Calculated properties

LaAl4 (space group I4/mmm), (112) surface, ending in Al over LaAl2 / r2SCAN / surface energy 0.8 J/m2
Ca-Ir-In compound Ca2Ir2In (space group #71), (011) face, outermost layer half a layer of In, subsurface CaIr / r2SCAN / surface energy 1.2 J/m2
ordered BaSe0.5S0.5 (space group #166), (10-17) face, outermost layer half a layer of S, subsurface Ba / r2SCAN+rVV10 / surface energy 0.7 J/m2
SrP15 (strontium phosphide) (space group #2), (1-10) face, outermost layer half a layer of Sr, subsurface P / r2SCAN+rVV10 / surface energy 0.4 J/m2
NdOs4B4 (neodymium osmium boride) (space group #86), (110) face, outermost layer half a layer of Nd, subsurface B / r2SCAN / surface energy 2.3 J/m2
LaMgB3O7 (space group #67), (010) face, outermost layer half a layer of LaO, subsurface BO / r2SCAN / surface energy 1.6 J/m2
LuNi2Si2 (lutetium nickel silicide) (space group #139), (103) face, outermost layer Ni, subsurface Si / r2SCAN / surface energy 1.6 J/m2
Y-Ir-Al compound Y10IrAl3 (space group #194), (10-11) face, outermost layer half a layer of Y, subsurface Y and 2 Al / r2SCAN / surface energy 1.2 J/m2